Formula & Space group & System & Theory & Remark & Result \\
\hline
AlB$_{2}$P$_{3}$ & P3m1 & +1.5% [0001] uniaxial strain & HSE & - & theoretical energy band gap 0.65 eV \\
CuCNTe & P6$_{3}$mc & - & GGA-PBEsol & - & mass density 3.927 g/cm3; avg. NN distance r$_{NN}$ 1.570 Å; cell length a 4.276 Å; unit cell dimension c 11.60 Å \\
TeP2O6F2 & P-3 & +1% biaxial strain in the (0001) plane & rVV10 & - & minimum optical phonon frequency ω$_{min}$ at the Γ point (imaginary modes negative) 62.60 cm-1 \\
Pb$_{3}$ZnSnTe$_{5}$ & R3m & - & r²SCAN & doubtful: so small a gap may close between the k-points & theoretical energy band gap 0.06 eV \\